First-principles data

1. GeSb2Te4, neutral Te vacancy (next to 6 Sb) in a sheet, 28-atom cell, from the pure elements: BLYP (remark: doubtful: it includes the strain energy of another functional's geometry) ΔE_f 1.1 eV
2. tetragonal ZrLuSb(100) (#139), 8.5 Å film: r²SCAN electronic density of states near the Fermi level (within about 0.2 eV) 1.077 states/eV per atom
3. hexagonal LuSi2 (#191), neutral v(Si) center, 36-atom cell: r²SCAN electronic density of states near the Fermi level (within about 0.4 eV) 0.423 states/eV per atom
4. SrCdF4 (R-3m), S substituting for F (4-fold site), 1 in 16: PBEsol total spin moment per cell 1 μ_B, maximum local spin moment 0.530 μ_B
5. Ge2SeTe (P21/m), sheet, 1 layer: LDA energy of cleavage 0.5 J/m^2
6. rhombohedral TiHfC(11-20) (#160), 6.3 Å film: LDA electronic density of states near the Fermi level (within about 0.2 eV) 0.967 states/eV per atom
7. CoCu (P-6m2), (11-20) surface, 3.7 Å film: r²SCAN electronic density of states near the Fermi level (within about 0.2 eV) 0.517 states/eV per atom, spin polarisation of the electronic states near the Fermi level -40.35 %, maximum local spin moment 2.011 μ_B
8. beta-PtI2(001), 6.7 Å film: LDA ionization energy 5.5 eV
9. YAl2N3 (P-3m1), neutral Y-on-Al antisite, 24-atom cell, from the pure elements: MACE-MPA-0 (machine-learned potential) ΔE_f 0.0 eV
10. NiCu2 (C2/m), (100) surface, 7.6 Å film: PBE vacuum work function 4.4 eV
11. 2H-WSe2 (#194): GLLB-SC calculated width of the largest electronic gap close to E_F 1.522 eV, calculated energy separation between the highest filled and lowest empty states 1.522 eV [experiment: band gap = 1.2 eV (layer-type)]
12. cubic AlCuCo(110) (#216), 9.8 Å film: PBE E_surf 0.4 J/m^2
13. hexagonal Pt3Th (#194): r²SCAN+SOC mean atomic volume 19 Å³ per atom
14. TlInTe5 (I-4), neutral H interstitial, 28-atom cell: PBEsol maximum atomic displacement in the host lattice 0.213 Å
15. GeSi7 (C2/m), neutral Ge vacancy, 32-atom cell: LAK (remark: doubtful: the cell, or its vacuum, may be too small for this result) calculated width of the largest electronic gap close to E_F 0.840 eV, calculated energy separation between the highest filled and lowest empty states 0.840 eV
16. Mg5Pb (P-62m), Sn substituting for Mg (next to 10 Mg and 2 Pb), 1 in 30: PBEsol electronic density of states near the Fermi level (within about 0.4 eV) 0.426 states/eV per atom
17. Y2O3 (R-3c), (0001) surface, 7.5 Å film: PBEsol mean distance to the closest neighbouring atom 2.145 Å, distance between the top and bottom atomic planes of the slab 5.731 Å, shortest interatomic contact 2.059 Å
18. rhombohedral Sb2Te3 (#166), atomically thin sheet, 1 layer: PBE+D3(BJ) EA 4.1 eV
19. B1 HfC, B(C) center, 1 in 16: PBE (remark: doubtful: it includes the strain energy of another functional's geometry) substitution energy E_sub 1.3 eV
20. monoclinic Na3HF2(001) (#12), 19.0 Å film: PBEsol ionization energy 4.6 eV
21. ScVSiGe (Pmc21), (010) surface, 10.1 Å film: PBEsol E_surf 2.1 J/m^2
22. alpha-Gd: PBE Fermi velocity averaged over the Fermi surface 2.277 10⁵ m/s, maximum local spin moment 7.220 μ_B [experiment: ordered moment = 6.44 μB (single crystal, for Gd, local 4f moment by spin density integration, below saturation at unstated measurement temperature, excludes conduction electron polarization, polarized neutron diffraction)]
23. zinc-blende InP (F-43m): PBE calculated band gap E_g 0.4 eV [experiment: band gap = 1.29 eV (298 K)]
24. rhombohedral SnSi5C4Ge2 (#146): r²SCAN lattice parameter along the a axis 5.938 Å, cell parameter along the c axis 16.91 Å